[optB88-vdW] NbSe2, sheet: enthalpy of formation = -0.8 eV/atom
[DFT (PBEsol)] Nb3AsP2 in Cm, Cm order with 50% unlike pairs: enthalpy of formation = -1.0 eV/atom
[MACE-MPA-0 (machine-learned potential)] LaYAl2O6 in Imm2: enthalpy of formation = -3.4 eV/atom
[DFT (r2SCAN)] rhombohedral CuSbTe2 in R-3m (remark: doubtful: it includes the strain energy of another functional's geometry): enthalpy of formation = 0.0 eV/atom
[revTPSS] tetragonal Fe3Co2Pd in P4/mmm: enthalpy of formation = 0.0 eV/atom
[r2SCAN+D4] rhombohedral RbLiIBr in R3m: enthalpy of formation = -1.8 eV/atom
[DFT (PBEsol)] tetragonal Li2Mg2CS in P4mm: enthalpy of formation = -0.3 eV/atom
[DFT (PBEsol)] tetragonal Sr2NbTiO6 in P4/mmm: enthalpy of formation = -3.1 eV/atom